Simulation summary

r²SCAN run on amorphous In-Ga-Zn oxide (In:Ga:Zn = 3:1:1), O atom (bonded to 3 In; to 3 In and 1 Ga without the defect; 1.93 Å from the defect) at an O vacancy (charge +2; the missing O was bonded to 2 In and 1 Ga; nearest metals Ga at 2.1 Å, In at 2.2 Å, In at 2.3 Å, In at 3.1 Å and Zn at 3.4 Å) (remark: not checked against measurements; a learned potential made the glass; without the cell's charged background, about 0.2 eV higher per unit of positive charge; with the core hole its sign may differ) finished: initial-state ΔBE(O 1s) vs. the O mean in the defect-free film = -0.20 eV, O 1s BE shift (initial state only, same atom, defective minus pristine) = -0.21 eV
r²SCAN run on a-InGaO (In:Ga = 1:2), interstitial H (charge +1) (remark: not checked against measurements; a learned potential made the glass; without the cell's charged background, about 0.2 eV higher per unit of positive charge; with the core hole its sign may differ; some sites aren't minima in HSE06; some sites include a lasting rearrangement of the glass) finished: initial-state ΔEB(O 1s) (mean for non-hydroxyl O within 4 Å of the defect, referenced to the same atoms in the defect-free cell, averaged over 32 sites) = 0.09 eV, ΔBE(O 1s) (initial state, with defect minus without for the same atoms, mean over non-OH O at r ≤ 4 Å from the defect, min over 32 sites) = -0.12 eV, initial-state O 1s ⟨EB(with defect) − EB(without defect)⟩ over the same non-OH O atoms within 4 Å of the defect (maximum of 32 sites) = 0.20 eV
r²SCAN run on InGaZnO4 in a low-density amorphous state at 4.75 g/cm³, O atom (bonded to 2 In and 2 Zn; 3.98 Å from the defect) at two interstitial H from a split H2 (charge 0; as one H on metal and a hydroxyl; the metals nearest to either H are In at 1.7 Å, Zn at 2.4 Å, Zn at 2.4 Å, In at 2.8 Å and Zn at 3.4 Å) (remark: not checked against measurements; a learned potential made the glass; the structure isn't a minimum in HSE06; with the core hole its sign may differ) finished: initial-state ΔBE(O 1s) vs. the O mean in the defect-free film = 1.03 eV, O 1s BE shift (initial state only, same atom, defective minus pristine) = 0.25 eV
r²SCAN run on a-GaZnO (Ga:Zn = 1:2), O atom (bonded to 1 Ga and 2 Zn; 3.79 Å from the defect) at an O vacancy (charge +2; the missing O was bonded to 1 Ga and 2 Zn; nearest metals Zn at 1.9 Å, Ga at 2.2 Å, Zn at 2.6 Å, Ga at 3.2 Å and Ga at 3.9 Å) (remark: not checked against measurements; a learned potential made the glass; includes a lasting rearrangement of the glass; without the cell's charged background, about 0.2 eV higher per unit of positive charge; with the core hole its sign may differ) finished: initial-state ΔBE(O 1s) vs. the O mean in the defect-free film = -0.12 eV, O 1s BE shift (initial state only, same atom, defective minus pristine) = -0.09 eV
r²SCAN run on amorphous Ga-Zn oxide (Ga:Zn = 1:5), O atom (bonded to 1 Ga and 3 Zn; 3.39 Å from the defect) at interstitial H (charge -1; as a hydroxyl; nearest metals Zn at 2.5 Å, Zn at 2.5 Å, Zn at 3.3 Å, Zn at 3.4 Å and Zn at 3.6 Å) (remark: not checked against measurements; a learned potential made the glass; it may ionize in a larger cell; metals trap two of the electrons, and in HSE06 such forms are almost never as stable as charge +1; without the cell's charged background, about 0.2 eV higher per unit of positive charge; with the core hole its sign may differ) finished: initial-state ΔBE(O 1s) vs. the O mean in the defect-free film = -0.48 eV, O 1s BE shift (initial state only, same atom, defective minus pristine) = -0.03 eV
r²SCAN run on a-InGaZnO (In:Ga:Zn = 2:3:1), O atom (bonded to 2 In, 1 Ga and 1 Zn; 3.38 Å from the defect) at interstitial H (charge +1; as a hydroxyl; nearest metals Ga at 2.6 Å, Zn at 2.6 Å, In at 2.7 Å, In at 2.7 Å and In at 2.7 Å) (remark: not checked against measurements; a learned potential made the glass; the structure isn't a minimum in HSE06; includes a lasting rearrangement of the glass; without the cell's charged background, about 0.2 eV higher per unit of positive charge; with the core hole its sign may differ) finished: initial-state ΔBE(O 1s) vs. the O mean in the defect-free film = -0.48 eV, O 1s BE shift (initial state only, same atom, defective minus pristine) = -0.38 eV
r²SCAN run on a-GaZnO (Ga:Zn = 5:1), O atom (bonded to 3 Ga; 2.71 Å from the defect) at an O vacancy with one H 4.0 Å away (charge +1; as H on metal; the missing O was bonded to 3 Ga; the metals nearest to the vacant site are Ga at 1.7 Å, Ga at 2.1 Å, Ga at 2.4 Å, Ga at 3.0 Å and Ga at 3.4 Å) (remark: not checked against measurements; a learned potential made the glass; includes a lasting rearrangement of the glass; without the cell's charged background, about 0.2 eV higher per unit of positive charge; with the core hole its sign may differ) finished: initial-state ΔBE(O 1s) vs. the O mean in the defect-free film = 0.69 eV, O 1s BE shift (initial state only, same atom, defective minus pristine) = -0.06 eV
r²SCAN run on a-InGaZnO (In:Ga:Zn = 5:1:3), O atom (bonded to 1 In and 3 Zn; 3.15 Å from the defect) at an O vacancy (charge 0; the missing O was bonded to 2 In and 2 Zn; nearest metals Zn at 1.5 Å, In at 1.9 Å, In at 2.0 Å, Zn at 2.9 Å and Zn at 3.5 Å) (remark: not checked against measurements; a learned potential made the glass; the structure isn't a minimum in HSE06; with the core hole its sign may differ) finished: initial-state ΔBE(O 1s) vs. the O mean in the defect-free film = -0.04 eV, O 1s BE shift (initial state only, same atom, defective minus pristine) = -0.01 eV
r²SCAN run on a-InGaZnO (In:Ga:Zn = 5:1:6), O atom (bonded to 2 In and 2 Zn; 2.21 Å from the defect) at an O vacancy (charge +2; the missing O was bonded to 2 In and 2 Zn; nearest metals Zn at 2.1 Å, In at 2.2 Å, In at 2.3 Å, Zn at 2.4 Å and Zn at 3.2 Å) (remark: not checked against measurements; a learned potential made the glass; without the cell's charged background, about 0.2 eV higher per unit of positive charge; with the core hole its sign may differ) finished: initial-state ΔBE(O 1s) vs. the O mean in the defect-free film = 0.49 eV, O 1s BE shift (initial state only, same atom, defective minus pristine) = 0.77 eV
r²SCAN run on a-InGaZnO (In:Ga:Zn = 2:1:3), O atom (bonded to 1 In, 1 Ga and 2 Zn; 3.01 Å from the defect) at interstitial H (charge +1; as a hydroxyl; nearest metals In at 2.4 Å, Zn at 2.4 Å, Zn at 2.5 Å, Zn at 2.6 Å and Zn at 2.7 Å) (remark: not checked against measurements; a learned potential made the glass; without the cell's charged background, about 0.2 eV higher per unit of positive charge; with the core hole its sign may differ) finished: initial-state ΔBE(O 1s) vs. the O mean in the defect-free film = 0.56 eV, O 1s BE shift (initial state only, same atom, defective minus pristine) = 0.11 eV
r²SCAN run on In2O3 in the amorphous phase, O atom (bonded to 4 In; 3.24 Å from the defect) at interstitial H (charge +1; as a hydroxyl; nearest metals In at 2.7 Å, In at 2.7 Å, In at 2.7 Å, In at 3.2 Å and In at 3.8 Å) (remark: not checked against measurements; a learned potential made the glass; the structure isn't a minimum in HSE06; without the cell's charged background, about 0.2 eV higher per unit of positive charge; with the core hole its sign may differ) finished: initial-state ΔBE(O 1s) vs. the O mean in the defect-free film = 0.18 eV, O 1s BE shift (initial state only, same atom, defective minus pristine) = 0.08 eV
r²SCAN run on amorphous In-Ga-Zn oxide (In:Ga:Zn = 1:4:1), O atom (of a hydroxyl; neighbours Ga at 1.93 Å (which has 5 O), Zn at 1.99 Å (3 O), In at 2.45 Å (5 O); H at 0.999 Å; 1.0 Å from the defect) at interstitial H (charge -1; as a hydroxyl; nearest metals Ga at 2.4 Å, Zn at 2.5 Å, Ga at 2.8 Å, In at 2.8 Å and Zn at 3.0 Å) (remark: not checked against measurements; a learned potential made the glass; metals trap two of the electrons, and in HSE06 such forms are almost never as stable as charge +1; without the cell's charged background, about 0.2 eV higher per unit of positive charge; with the core hole its sign may differ) finished: initial-state ΔBE(O 1s) vs. the O mean in the defect-free film = 0.31 eV, O 1s BE shift (initial state only, same atom, defective minus pristine) = 0.28 eV
r²SCAN run on amorphous In-Zn oxide (In:Zn = 1:1), O atom (neighbours Zn at 1.97 Å (which has 4 O), In at 2.11 Å (5 O), In at 2.18 Å (6 O), In at 2.61 Å (4 O); 2.88 Å from the defect) at an O vacancy with one H 2.0 Å away (charge -1; as H on metal; the missing O was bonded to 1 In and 3 Zn; the metals nearest to the vacant site are In at 1.6 Å, Zn at 1.9 Å, Zn at 2.1 Å, Zn at 2.6 Å and Zn at 3.3 Å) (remark: not checked against measurements; a learned potential made the glass; it may ionize in a larger cell; metals trap two of the electrons, and in HSE06 such forms are almost never as stable as charge +1; without the cell's charged background, about 0.2 eV higher per unit of positive charge; with the core hole its sign may differ) finished: initial-state ΔBE(O 1s) vs. the O mean in the defect-free film = -0.01 eV, O 1s BE shift (initial state only, same atom, defective minus pristine) = -0.46 eV
r²SCAN run on Ga2O3 in the amorphous phase, O atom (bonded to 3 Ga; 2.78 Å from the defect) at interstitial H (charge -1; as a hydroxyl; nearest metals Ga at 2.4 Å, Ga at 2.5 Å, Ga at 2.7 Å, Ga at 2.7 Å and Ga at 2.8 Å) (remark: not checked against measurements; a learned potential made the glass; metals trap two of the electrons; without the cell's charged background, about 0.2 eV higher per unit of positive charge; with the core hole its sign may differ) finished: initial-state ΔBE(O 1s) vs. the O mean in the defect-free film = 0.38 eV, O 1s BE shift (initial state only, same atom, defective minus pristine) = -0.09 eV
r²SCAN run on a-InGaZnO (In:Ga:Zn = 2:1:2), O atom (bonded to 1 In, 2 Ga and 1 Zn; 2.68 Å from the defect) at interstitial H (charge -1; as H on metal; nearest metals Zn at 1.7 Å, Zn at 1.8 Å, In at 3.0 Å, Ga at 3.0 Å and In at 3.2 Å) (remark: not checked against measurements; a learned potential made the glass; usually not the lowest form at this charge; without the cell's charged background, about 0.2 eV higher per unit of positive charge; with the core hole its sign may differ) finished: initial-state ΔBE(O 1s) vs. the O mean in the defect-free film = 0.73 eV, O 1s BE shift (initial state only, same atom, defective minus pristine) = 0.18 eV
r²SCAN run on a-GaZnO (Ga:Zn = 2:1), O atom (bonded to 3 Ga and 1 Zn; to 2 Ga and 1 Zn without the defect; 3.51 Å from the defect) at an O vacancy (charge +2; the missing O was bonded to 2 Ga and 1 Zn; nearest metals Zn at 2.2 Å, Ga at 2.9 Å, Ga at 3.4 Å, Ga at 3.4 Å and Zn at 3.4 Å) (remark: not checked against measurements; a learned potential made the glass; includes a lasting rearrangement of the glass; without the cell's charged background, about 0.2 eV higher per unit of positive charge; with the core hole its sign may differ) finished: initial-state ΔBE(O 1s) vs. the O mean in the defect-free film = 0.14 eV, O 1s BE shift (initial state only, same atom, defective minus pristine) = 0.07 eV
r²SCAN run on amorphous In-Ga-Zn oxide (In:Ga:Zn = 1:2:1), O atom (bonded to 1 In and 2 Ga; to 2 In and 2 Ga without the defect; 3.30 Å from the defect) at an O vacancy (charge 0; the missing O was bonded to 1 In and 2 Ga; nearest metals Ga at 1.4 Å, Ga at 1.5 Å, In at 3.3 Å, In at 3.4 Å and Ga at 3.5 Å) (remark: not checked against measurements; a learned potential made the glass; includes a lasting rearrangement of the glass; with the core hole its sign may differ) finished: initial-state ΔBE(O 1s) vs. the O mean in the defect-free film = 0.61 eV, O 1s BE shift (initial state only, same atom, defective minus pristine) = -0.06 eV
r²SCAN run on a-InGaZnO (In:Ga:Zn = 1:3:2), O atom (bonded to 1 In, 1 Ga and 1 Zn; 3.42 Å from the defect) at an O vacancy with one H 3.8 Å away (charge -1; as H on metal; the missing O was bonded to 3 Ga; the metals nearest to the vacant site are Ga at 1.4 Å, In at 2.1 Å, Zn at 2.4 Å, Ga at 3.3 Å and Ga at 3.4 Å) (remark: not checked against measurements; a learned potential made the glass; metals trap two of the electrons, and in HSE06 such forms are almost never as stable as charge +1; without the cell's charged background, about 0.2 eV higher per unit of positive charge; with the core hole its sign may differ) finished: initial-state ΔBE(O 1s) vs. the O mean in the defect-free film = -0.51 eV, O 1s BE shift (initial state only, same atom, defective minus pristine) = -0.59 eV
r²SCAN run on a-InGaO (In:Ga = 1:5), O atom (bonded to 1 In and 2 Ga; 2.97 Å from the defect) at an O vacancy (charge 0; the missing O was bonded to 1 In and 2 Ga; nearest metals Ga at 1.5 Å, Ga at 1.7 Å, In at 2.2 Å, Ga at 3.5 Å and Ga at 3.6 Å) (remark: not checked against measurements; a learned potential made the glass; with the core hole its sign may differ) finished: initial-state ΔBE(O 1s) vs. the O mean in the defect-free film = 0.20 eV, O 1s BE shift (initial state only, same atom, defective minus pristine) = 0.10 eV
r²SCAN run on a-InGaZnO (In:Ga:Zn = 1:3:6), O atom (bonded to 1 In and 3 Zn; 2.98 Å from the defect) at two interstitial H from a split H2 (charge 0; as one H on metal and a hydroxyl; the metals nearest to either H are Zn at 1.7 Å, Zn at 1.8 Å, Ga at 2.3 Å, Zn at 2.5 Å and In at 2.7 Å) (remark: not checked against measurements; a learned potential made the glass; with the core hole its sign may differ) finished: initial-state ΔBE(O 1s) vs. the O mean in the defect-free film = -0.06 eV, O 1s BE shift (initial state only, same atom, defective minus pristine) = 0.53 eV
r²SCAN run on a-InGaO (In:Ga = 2:1), O atom (bonded to 2 In and 1 Ga; 2.38 Å from the defect) at interstitial H (charge -1; as a hydroxyl; nearest metals Ga at 2.4 Å, In at 2.7 Å, In at 2.8 Å, Ga at 2.8 Å and In at 3.0 Å) (remark: not checked against measurements; a learned potential made the glass; it may ionize in a larger cell; metals trap two of the electrons, and in HSE06 such forms are almost never as stable as charge +1; without the cell's charged background, about 0.2 eV higher per unit of positive charge; with the core hole its sign may differ) finished: initial-state ΔBE(O 1s) vs. the O mean in the defect-free film = -0.03 eV, O 1s BE shift (initial state only, same atom, defective minus pristine) = 0.18 eV
r²SCAN run on a-InZnO (In:Zn = 5:1), O atom (bonded to 3 In; 2.31 Å from the defect) at an O vacancy (charge +2; the missing O was bonded to 3 In; nearest metals In at 2.3 Å, In at 2.4 Å, In at 2.4 Å, In at 3.2 Å and In at 3.5 Å) (remark: not checked against measurements; a learned potential made the glass; without the cell's charged background, about 0.2 eV higher per unit of positive charge; with the core hole its sign may differ) finished: initial-state ΔBE(O 1s) vs. the O mean in the defect-free film = 0.20 eV, O 1s BE shift (initial state only, same atom, defective minus pristine) = 0.44 eV
r²SCAN run on a-InGaO (In:Ga = 3:1), O atom (bonded to 3 In; 2.55 Å from the defect) at an O vacancy with one H 3.6 Å away (charge -1; as H on metal; the missing O was bonded to 3 In and 1 Ga; the metals nearest to the vacant site are Ga at 1.3 Å, In at 1.7 Å, In at 2.6 Å, In at 2.6 Å and In at 3.7 Å) (remark: not checked against measurements; a learned potential made the glass; metals trap two of the electrons, and in HSE06 such forms are almost never as stable as charge +1; without the cell's charged background, about 0.2 eV higher per unit of positive charge; with the core hole its sign may differ) finished: initial-state ΔBE(O 1s) vs. the O mean in the defect-free film = 0.14 eV, O 1s BE shift (initial state only, same atom, defective minus pristine) = 0.25 eV
r²SCAN run on a-InZnO (In:Zn = 1:3), O atom (bonded to 2 In and 2 Zn; 3.35 Å from the defect) at an O vacancy holding one H (charge -1; as H on metal; the missing O was bonded to 2 In and 2 Zn; nearest metals Zn at 2.1 Å, In at 2.2 Å, In at 2.3 Å, Zn at 2.8 Å and Zn at 3.0 Å) (remark: not checked against measurements; a learned potential made the glass; it may ionize in a larger cell; metals trap two of the electrons, and in HSE06 such forms are almost never as stable as charge +1; without the cell's charged background, about 0.2 eV higher per unit of positive charge; with the core hole its sign may differ) finished: initial-state ΔBE(O 1s) vs. the O mean in the defect-free film = 0.07 eV, O 1s BE shift (initial state only, same atom, defective minus pristine) = -0.09 eV
r²SCAN run on a-InGaO (In:Ga = 1:1), O atom (bonded to 1 In and 2 Ga; 2.68 Å from the defect) at interstitial H (charge -1; as H on metal; nearest metals Ga at 1.7 Å, Ga at 2.0 Å, In at 3.1 Å, In at 3.1 Å and In at 3.3 Å) (remark: not checked against measurements; a learned potential made the glass; usually not the lowest form at this charge; without the cell's charged background, about 0.2 eV higher per unit of positive charge; with the core hole its sign may differ) finished: initial-state ΔBE(O 1s) vs. the O mean in the defect-free film = -0.25 eV, O 1s BE shift (initial state only, same atom, defective minus pristine) = -0.20 eV
r²SCAN run on a-InZnO (In:Zn = 1:2), O atom (bonded to 4 Zn; 3.60 Å from the defect) at interstitial H (charge -1; as a hydroxyl; nearest metals In at 2.4 Å, Zn at 2.5 Å, Zn at 2.5 Å, In at 2.6 Å and Zn at 3.4 Å) (remark: not checked against measurements; a learned potential made the glass; it may ionize in a larger cell; metals trap two of the electrons, and in HSE06 such forms are almost never as stable as charge +1; without the cell's charged background, about 0.2 eV higher per unit of positive charge; with the core hole its sign may differ) finished: initial-state ΔBE(O 1s) vs. the O mean in the defect-free film = 0.36 eV, O 1s BE shift (initial state only, same atom, defective minus pristine) = -0.03 eV
r²SCAN run on a-InZnO (In:Zn = 1:5), O atom (bonded to 4 Zn; 2.98 Å from the defect) (the lower in shift of 2 such) at interstitial H (charge -1; as a hydroxyl; nearest metals Zn at 2.3 Å, Zn at 2.5 Å, Zn at 2.5 Å, Zn at 2.5 Å and In at 2.8 Å) (remark: not checked against measurements; a learned potential made the glass; it may ionize in a larger cell; metals trap two of the electrons, and in HSE06 such forms are almost never as stable as charge +1; includes a lasting rearrangement of the glass; without the cell's charged background, about 0.2 eV higher per unit of positive charge; with the core hole its sign may differ) finished: initial-state ΔBE(O 1s) vs. the O mean in the defect-free film = -0.20 eV, O 1s BE shift (initial state only, same atom, defective minus pristine) = -0.17 eV
r²SCAN run on a-GaZnO (Ga:Zn = 1:1), O atom (bonded to 3 Ga; 3.17 Å from the defect) at an O vacancy (charge 0; the missing O was bonded to 2 Ga and 1 Zn; nearest metals Zn at 1.4 Å, Ga at 1.7 Å, Ga at 3.0 Å, Ga at 3.1 Å and Ga at 3.4 Å) (remark: not checked against measurements; a learned potential made the glass; with the core hole its sign may differ) finished: initial-state ΔBE(O 1s) vs. the O mean in the defect-free film = -0.03 eV, O 1s BE shift (initial state only, same atom, defective minus pristine) = -0.33 eV
r²SCAN run on amorphous In-Ga-Zn oxide (In:Ga:Zn = 4:1:1), O atom (bonded to 1 In, 1 Ga and 1 Zn; 3.29 Å from the defect) at an O vacancy holding two H (charge +2; as one H on metal and a hydroxyl; the missing O was bonded to 3 In and 1 Zn; nearest metals In at 2.1 Å, In at 2.3 Å, Zn at 2.3 Å, In at 2.6 Å and Ga at 3.3 Å) (remark: not checked against measurements; a learned potential made the glass; without the cell's charged background, about 0.2 eV higher per unit of positive charge; with the core hole its sign may differ) finished: initial-state ΔBE(O 1s) vs. the O mean in the defect-free film = 0.16 eV, O 1s BE shift (initial state only, same atom, defective minus pristine) = 0.06 eV
r²SCAN run on a-InGaZnO (In:Ga:Zn = 2:1:1), O atom (bonded to 1 In and 2 Ga; 2.79 Å from the defect) at an O vacancy with one H 2.6 Å away (charge -1; as H on metal; the missing O was bonded to 1 In, 1 Ga and 2 Zn; the metals nearest to the vacant site are Ga at 1.6 Å, In at 1.7 Å, Zn at 2.2 Å, Zn at 2.3 Å and Zn at 3.6 Å) (remark: not checked against measurements; a learned potential made the glass; metals trap two of the electrons, and in HSE06 such forms are almost never as stable as charge +1; without the cell's charged background, about 0.2 eV higher per unit of positive charge; with the core hole its sign may differ) finished: initial-state ΔBE(O 1s) vs. the O mean in the defect-free film = -0.22 eV, O 1s BE shift (initial state only, same atom, defective minus pristine) = -0.13 eV
r²SCAN run on a-InGaZnO (In:Ga:Zn = 3:2:1), O atom (bonded to 4 In; 3.11 Å from the defect) at interstitial H (charge +1; as a hydroxyl; nearest metals In at 2.6 Å, In at 2.7 Å, In at 2.7 Å, Ga at 2.8 Å and In at 3.0 Å) (remark: not checked against measurements; a learned potential made the glass; without the cell's charged background, about 0.2 eV higher per unit of positive charge; with the core hole its sign may differ) finished: initial-state ΔBE(O 1s) vs. the O mean in the defect-free film = -0.10 eV, O 1s BE shift (initial state only, same atom, defective minus pristine) = 0.24 eV
r²SCAN run on amorphous In-Ga-Zn oxide (In:Ga:Zn = 10:1:1), O atom (bonded to 3 In; to 3 In and 1 Ga without the defect; 2.55 Å from the defect) at interstitial H (charge +1; as a hydroxyl; nearest metals Ga at 2.4 Å, In at 2.6 Å, In at 2.8 Å, In at 2.9 Å and Zn at 3.2 Å) (remark: not checked against measurements; a learned potential made the glass; includes a lasting rearrangement of the glass; without the cell's charged background, about 0.2 eV higher per unit of positive charge; with the core hole its sign may differ) finished: initial-state ΔBE(O 1s) vs. the O mean in the defect-free film = -0.58 eV, O 1s BE shift (initial state only, same atom, defective minus pristine) = -0.83 eV